DFT results

Compound, Symmetry, System, Method, Remark, Result
intermetallic Hf₈PtAu₁₅Al₈, #216, -, HSEsol, doubtful, density of states within about 0.4 eV of the Fermi level 0.195 states/eV per atom
InGa₂P₂As, #156, "point defect Si(As) (site 2 of 2), substituted fraction x = 1/6", LDA, doubtful: it includes the strain energy of another functional's geometry, substitution energy 1.36 eV
BaFe2Al9, P6/mmm, "neutral Al-on-Fe antisite, 24-atom cell", HSE06, -, density of states within about 0.4 eV of the Fermi level 0.210 states/eV per atom
HgSn₃SbAs, #11, -, HSE06, -, density of states within about 0.4 eV of the Fermi level 0.404 states/eV per atom
Fe4Pd2Pt3, Fmm2, -, r2SCAN, "doubtful: the cells may differ in a second way, such as a distortion that only some of them made, so their differences needn't come from the stated change", largest spin moment on one atom 3.293 μB
BaPbAlBiO₆, #216, -, M06-SX, doubtful: it includes the strain energy of another functional's geometry, energy of mixing from Ba2AlBiO6 and Pb2AlBiO6 in the Fm-3m structure 0.472 meV/atom
ZrSnS3Se, Imm2, "Pb substituting for Sn, 1 in 4", PBEsol, -, substitution energy 1.05 eV
intermetallic Sc₆PtSn₂, #157, "point defect Ptᵢ×, calculated in a cell of 27 atoms", r2SCAN-L, -, density of states within about 0.4 eV of the Fermi level 1.074 states/eV per atom
Zr2Si2TeSe, P4mm, "S substituting for Se, 12.5% S", r2SCAN, -, lattice constant a 3.624 Å; lattice constant c 9.528 Å; mean distance from the doped site to its 4 nearest neighbours 2.681 Å; change in volume per atom -0.225 %
L12 Ag₃In, -, "point defect Zn(Ag), substituted fraction x = 1/24", r2SCAN, -, mean distance from the doped site to its 12 nearest neighbours 2.932 Å; change in volume per atom -0.384 %
KH₄MnO₂Cl₃, #2, "point defect Va(K)×, calculated in a cell of 44 atoms", PBEsol, -, net spin moment of the cell 19 μB; largest spin moment on one atom 4.061 μB
HfS3, P21/m, "Au substituting for S (site 1 of 3), 1 in 24", r2SCAN+rVV10, doubtful: it includes the strain energy of another functional's geometry, substitution energy 1.50 eV
Na₂ZrTeO₆, #148, -, r2SCAN+rVV10, -, median energy of the optical transitions 9.595 eV
intermetallic TaMo₇ (101̄0) surface, #166, 6.4 Å thick film, HSE12s, doubtful: it includes the strain energy of another functional's geometry, surface energy 3.58 J/m2
Mg3Ir2PdIn3, -, "(10-10) film, about 13 Å thick (on the ordered crystal's own axes), with Ga for the outermost In", HSE06, -, work function 4.04 eV
LaSbO4, C2/c, "(001) surface, 4.1 Å film", r2SCAN, -, surface energy 0.80 J/m2
intermetallic Ca₂RhPt₃Sn₄, #115, "point defect Va(Sn)× (site 1 of 3), calculated in a cell of 30 atoms", PBEsol, -, density of states within about 0.4 eV of the Fermi level 0.518 states/eV per atom
intermetallic Fe₈Zn (100) surface, #139, 8.4 Å thick film, HISS, -, theoretical band gap 0.00 eV
Ruddlesden–Popper Sr₃Ti₂O₇, #139, "point defect H(O) (site 2 of 3), substituted fraction x = 1/14", HSE06, doubtful, net spin moment of the cell 0.000 μB; largest spin moment on one atom 0.000 μB
chalcopyrite AgAlTe₂, -, "point defect S(Te), substituted fraction x = 1/16", HSE06, doubtful: it includes the strain energy of another functional's geometry, substitution energy -0.54 eV
Ti₂CO, #141, -, PBEsol, -, density of states within about 0.4 eV of the Fermi level 0.381 states/eV per atom
NiBi₂O₆ (nickel bismuth oxide), #136, "(001) surface plane, 4.9 Å thick film", PBEsol+SOC, -, "density of states within about 0.2 eV of the Fermi level 0.880 states/eV per atom; largest spin moment on one atom 0.368 μB; largest orbital moment on one atom, in size 0.014 μB"
ScMn3Ni8, P3m1, "Fe substituting for Mn (next to 3 Mn, 12 Ni and 1 Sc), 1 in 9", PBEsol, -, substitution energy 0.29 eV
MgZrTiO₅ (magnesium zirconium titanium oxide), #12, -, r2SCAN, -, volume 12.4 Å³/atom